DFT results

We ran RPBE on regular Ga-O bond near the a-Al$_2$O$_3$/a-InGa$_3$Zn$_2$O$_8$ interface (0.9 Å into the amorphous InGa3Zn2O8 from interface 2, total charge 0, reaction: Ga-O + H2O → Ga-OH + H-O) (remark: one path at one site in one model; not checked against measurements) and found that its reverse barrier is 0.72 eV.
We ran rev-vdW-DF2//r2SCAN+rVV10 on the reaction H* + H* → H2(g) (recombinative desorption) at two neighbouring rebonded atoms at a step's foot (Ge-H and Ge-H) on hydrogen-terminated Si(001)-2×1 surface with SB steps in the rebonded configuration (4.73 nm² cell) (remark: r2SCAN+rVV10 missed its lab check on barriers; its electronic state is in doubt) and found that its reverse activation energy from the adsorbed products is -0.05 eV.
We ran HSE06-D3(BJ)//r2SCAN+rVV10 on the etch step SF4(g) → F (on 1 Mg) + SF3 (on 2 Mg and 1 O) (SF4 breaking its S-F bond) on bare MgO(100) (1.41 nm² cell) (remark: not checked against measurements; a barrierless path may exist; the path starts from an adduct; the saddle covers only a later part of the step; the saddle covers only part of the step) and found that its reverse barrier is 0.17 eV.
When the etch step *HfBr2 + HBr(g) → *HfBr2-Br + H (on 1 O) (HBr splitting its H-Br bond; once the site has reacted with 2 HBr) on HfO$_2$(001) (monoclinic phase, bare surface) (1.06 nm² cell) is calculated with r2SCAN+rVV10 (remark: not checked against measurements; other bonds change too; the product isn't quite the equation's; the surface is metastable, as it has a lower form), the reverse barrier is 1.11 eV.